Calculated properties

hexagonal Ru (elemental ruthenium) (P6_3/mmc), O_i–O_i defect pair, supercell of 96 sites, pair distance 2.48 Å, 1 shared host neighbour, each O with 4 neighbouring Ru by RPBE on rescaled r²SCAN geometries (remark: not checked against measurements; the interaction reaches far, so further shells and periodic images may matter) => binding energy of the complex (positive if association is favoured) 0.069 eV
W(C2H5)F4(a) → WF4(a) + C2H5(a) on the tungsten (110) surface by r²SCAN+rVV10//rev-vdW-DF2 (remark: this method puts whole depositions too far uphill) => ΔrE for separately adsorbed species -0.85 eV
m-hafnium(IV) oxide, (C(O) + F(O)) complex, charge +2, spin 1/2, on the O site with 3 Hf at a mean 2.08 Å and the O site with 3 Hf at a mean 2.08 Å, about C1 symmetry, nucleus: Hf with 7 O at 2.03 to 2.23 Å, 3.14 Å from the atom with the most spin by HSE => N↑ − N↓ in the atom's Voronoi cell 0.010 electrons, local s-channel spin population (PAW-sphere projection) 0.001 electrons, net p-electron spin within the atom's projector augmented-wave sphere 0.001 electrons, atomic d spin population ρd (PAW sphere) 0.008 electrons
surface reaction CH3NCH2* + O* ⟶ CH3NCH* + OH* on the Cu(111) slab by harmonic transition-state theory on optB88-vdW//rev-vdW-DF2 (remark: the same calculation in rev-vdW-DF2 missed its lab check on barriers) => common logarithm of the rate constant of the back reaction in s⁻¹ per site, at 300 °C and unit coverages 5.0
clean (110) facet of Mo, reaction Ru(EtCp)(dmpd) → Ru(dmpd)* + EtCp* (Ru(EtCp)(dmpd) = (2,4-dimethylpentadienyl)(ethylcyclopentadienyl)ruthenium), supercell area of 1.12 nm² by rev-vdW-DF2//r²SCAN+rVV10 (remark: r2SCAN+rVV10 missed its lab check on barriers; a higher saddle may lie on the way) => ΔE‡ relative to the separated reactants -1.68 eV, maximum barrier from a local minimum on the reaction path 2.46 eV
amorphous TiO2 surface bearing 4.1 OH groups per nm², reaction RuCpEt(CO)2 → Ru(C5H5)Et(CO)* + CO (RuCpEt(CO)2 = dicarbonyl(cyclopentadienyl)(ethyl)ruthenium), supercell area of 1.46 nm² by r²SCAN+rVV10 (remark: one patch of a glass that a learned potential made) => newly formed Ru-O bond length in the product 2.18 Å
planar-constrained hexagonal h-GaN with 4.17% of the cations replaced by Zn and 4.17% by Ti, stress-free, Ga44Zn2Ti2N48 SQS supercell, one configuration by r²SCAN (remark: not checked against measurements) => a lattice parameter 3.310 Å, unit-cell edge c 4.734 Å
gaseous [CuBr]2, name: copper monobromide dimer by ωB97X-D3(BJ) => copper–copper distance 2.422 Å, minimum Cu-Br distance 2.376 Å
the gas-phase dissociative electron attachment e⁻ + SnCl2(NHMe2) → SnCl(NHMe2)⁻ (as loosely held pieces) + Cl by ωB97M-V//ωB97X-D3(BJ) (remark: not checked against measurements) => thermodynamic threshold (T = 0 K) 3.47 eV
zinc blende SiGe, (P(Si) + V(Si)) complex, an ordered alloy, charge 0, spin 1/2, about C1 symmetry, nucleus: Si with 4 Ge at 2.39 to 2.42 Å, 5.91 Å from the atom with the most spin by r²SCAN on HSE06 geometries (remark: the ground state is unsure) => N↑ − N↓ in the atom's Voronoi cell 0.031 electrons
4H-SiC (P63mc), F on C's site next to N on C's site, in its lowest form at each charge by HSE (remark: the pair may not be bound; not checked against measurements) => CTL (+2/0) referenced to the valence band edge, cell volume changed hydrostatically by -1.5% 2.277 eV, CTL (+2/0) referenced to the valence band edge, cell volume changed hydrostatically by +1.5% 2.197 eV, (+2/0) charge transition level above the VBM at -2% biaxial strain in the (001) plane 2.119 eV, (+2/0) charge transition level above the VBM at +2% biaxial strain in the (001) plane 2.198 eV, defect level E(+2/0) − Ev in the most stable orientation, uniaxially stressed along [100] to -1% strain 2.167 eV, defect level E(+2/0) − Ev in the most stable orientation, uniaxially stressed along [100] to +1% strain 2.216 eV
Si(nPr)Cl3 adsorbed on amorphous SiO2 with 2.1 OSiMe3 and 2.1 OH per nm², adsorbed without dissociation, 0.69/nm² by r²SCAN+rVV10 (remark: distant slab atoms move, so it may depend on the cell's size; one small patch, and a learned potential made the glass; the surface is metastable, as it has a lower form) => shortest adsorbate-surface Cl(ads)···Si(surf) contact (non-bonded) 3.65 Å